An O atom (bonded to 2 Ga and 1 Zn at 1.81 to 1.96 Å) (the lower in coupling of 2 such) in reduced-density amorphous InGaZnO₄ (ρ = 4.75 g cm⁻³) (defect-free quenched configuration #5) was studied in r²SCAN (remark: such values missed their lab check; a learned potential made the glass; the sign means little, as η is near 1), where its ¹⁷O quadrupole coupling constant (C_Q) equals 4.93 MHz and its electric field gradient asymmetry parameter equals 0.96.